When HgAs2 (Fmmm, #69) is calculated with vdW-DF3-opt1, the energy of formation is 0.28 eV per atom. When NiMgP (I4/mmm, #139) is calculated with PET-OMat-S (machine-learned potential), the energy of formation is -0.58 eV per atom. When InCdPSe (R3m, #160) is calculated with LDA, the energy of formation is -0.36 eV per atom. We ran LDA on VRu4HfN6 (P3m1, #156) (remark: doubtful: it includes the strain energy of another functional's geometry) and found that its energy of formation is -0.35 eV per atom. When BaMgGeSe4 (P4/nbm) is calculated with GGA-PBEsol, the energy of formation is -1.10 eV per atom. We ran HSE on BaCaHg2Al2 (P-3m1) and found that its energy of formation is -0.43 eV per atom. We ran GGA-PBEsol on FeGa2Se4 (P-42m) (remark: not the ground state) and found that its energy of formation is -0.40 eV per atom. When Mg2Hg4TeSe5 (Cm) is calculated with r²SCAN, the energy of formation is -0.60 eV per atom.